Calculated properties

formula & space group & system & method & remark & result \\
\hline
Ag4Cu & Cmcm & - & r²SCAN & - & density of states within about 0.2 eV of the Fermi level 0.251 states/eV per atom \\
AgCuNiSn & Ama2, No. 40 & (1 0 0)-oriented surface, 8.7-Å-thick slab & SG4 & - & density of states within about 0.2 eV of the Fermi level 0.476 states/eV per atom \\
Ti3Ir2Ge3 & P-62m, No. 189 & - & LDA & - & density of states within about 0.2 eV of the Fermi level 0.744 states/eV per atom \\
Zr6VGa2 & P-62m, No. 189 & (10-10)-oriented surface, 6.5-Å-thick slab & r²SCAN & - & density of states within about 0.2 eV of the Fermi level 1.146 states/eV per atom \\
TaNb2C2 & R-3m, No. 166 & - & HSE06 & - & density of states within about 0.2 eV of the Fermi level 0.270 states/eV per atom \\
Hf4ZrCu & P4/mmm, No. 123 & (1 0 1)-oriented surface, 12.1-Å-thick slab & r²SCAN & - & density of states within about 0.2 eV of the Fermi level 0.901 states/eV per atom \\
YZn3 & Pnma & (001) surface, 14.9 Å film & HSE06 & - & density of states within about 0.2 eV of the Fermi level 0.470 states/eV per atom \\
Co5Al & P-62m & (10-10) surface, 11.2 Å film & PBEsol & - & density of states within about 0.2 eV of the Fermi level 1.152 states/eV per atom; spin polarisation near the Fermi level -58.43 %; largest spin moment on one atom 1.674 μB \\
Ta6CrRu & I4/mmm, No. 139 & (1 0 0)-oriented surface, 11.2-Å-thick slab & r2SCAN+rVV10 & - & density of states within about 0.2 eV of the Fermi level 0.883 states/eV per atom \\
Pd8AgGa2 & C2/m, No. 12 & (1 1 0)-oriented surface, 11.4-Å-thick slab & PBEsol & - & density of states within about 0.2 eV of the Fermi level 0.538 states/eV per atom \\
Hf2InB2 & Cmmm & (110) surface, 9.1 Å film & r²SCAN & - & density of states within about 0.2 eV of the Fermi level 0.346 states/eV per atom \\
BaCuSn & C2/m, No. 12 & (0 1 0)-oriented surface, 8.7-Å-thick slab & r2SCAN+SOC & - & density of states within about 0.2 eV of the Fermi level 0.414 states/eV per atom \\
In6Sn7 & R-3m, No. 166 & (10-11)-oriented surface, 10.9-Å-thick slab & r²SCAN & - & density of states within about 0.2 eV of the Fermi level 0.489 states/eV per atom \\
BaCaPt2Ga2 & P-3m1 & (11-20) surface, 4.4 Å film & r²SCAN & doubtful & density of states within about 0.2 eV of the Fermi level 0.250 states/eV per atom \\
Zr5NO2 & C2/c, No. 15 & (1 1 0)-oriented surface, 9.8-Å-thick slab & r²SCAN & - & density of states within about 0.2 eV of the Fermi level 0.620 states/eV per atom \\
TiNb4 & C2/m & (100) surface, 13.4 Å film & r²SCAN & - & density of states within about 0.2 eV of the Fermi level 1.272 states/eV per atom \\
Fe & R-3m & - & BEEF-vdW & - & density of states within about 0.2 eV of the Fermi level 1.439 states/eV per atom; mean Fermi velocity 2.883 10⁵ m/s \\
Ti3V2N4 & C2/m, No. 12 & (0 0 1)-oriented surface, 18.6-Å-thick slab & BEEF-vdW & - & density of states within about 0.2 eV of the Fermi level 0.572 states/eV per atom \\
MgHfZrAg & P4mm, No. 99 & (1 1 0)-oriented surface, 4.5-Å-thick slab & mTASK & - & density of states within about 0.2 eV of the Fermi level 0.545 states/eV per atom \\
DyCu2Si2 & I4/mmm, No. 139 & (1 0 0)-oriented surface, 3.9-Å-thick slab & r²SCAN & doubtful: the cell isn't fully relaxed & density of states within about 0.2 eV of the Fermi level 1.387 states/eV per atom; spin polarisation near the Fermi level -72.22 %; largest spin moment on one atom 4.583 μB \\
Zr2Ta3Ge4 & P21/c, No. 14 & (0 1 0)-oriented surface, 3.5-Å-thick slab & HSEsol & - & density of states within about 0.2 eV of the Fermi level 0.695 states/eV per atom \\
AlB2 & - & (10-11)-cut slab, ~10 Å thick, outermost Al replaced by Mn & PBEsol+SOC & - & density of states within about 0.2 eV of the Fermi level 0.298 states/eV per atom; largest spin moment on one atom 3.038 μB; largest orbital moment on one atom, in size 0.007 μB \\
ZrNiSi & P63mc & - & LDA & - & density of states within about 0.2 eV of the Fermi level 0.263 states/eV per atom \\
YbPb3 & Pm-3m, No. 221 & (1 1 1)-oriented surface, 11.1-Å-thick slab & TM & doubtful & density of states within about 0.2 eV of the Fermi level 0.404 states/eV per atom \\
YCo4Sn2Ge4 & I-42m & (100) surface, 9.8 Å film & PBEsol & - & density of states within about 0.2 eV of the Fermi level 0.666 states/eV per atom \\
Ti2Mo & I4/mmm, No. 139 & - & PBEsol & - & density of states within about 0.2 eV of the Fermi level 1.640 states/eV per atom; mean Fermi velocity 2.656 10⁵ m/s \\
V5Al2 & C2/m, No. 12 & - & PBEsol & - & density of states within about 0.2 eV of the Fermi level 1.191 states/eV per atom \\
ordered Zr0.6Ti0.4N & Immm, No. 71 & (0 1 0)-oriented surface, 8.9-Å-thick slab & LDA & - & density of states within about 0.2 eV of the Fermi level 0.486 states/eV per atom \\
PdAg5 & Cmmm, No. 65 & (1 0 0)-oriented surface, 8.1-Å-thick slab & HSE06 & - & density of states within about 0.2 eV of the Fermi level 0.207 states/eV per atom \\
Cr2Ta2C3 & C2/m, No. 12 & (1 1 0)-oriented surface, 8.6-Å-thick slab & LDA & - & density of states within about 0.2 eV of the Fermi level 0.756 states/eV per atom \\
Ti3InAl2 & P4/mmm, No. 123 & (1 0 1)-oriented surface, 8.4-Å-thick slab & HSE06 & - & density of states within about 0.2 eV of the Fermi level 0.519 states/eV per atom \\
Ru4CuAl5 & - & (110)-cut slab, around 9 Å thick, {310} surface in the parent cubic setting, substitutional Ir on the outermost Ru sites & PBEsol & - & density of states within about 0.2 eV of the Fermi level 0.594 states/eV per atom \\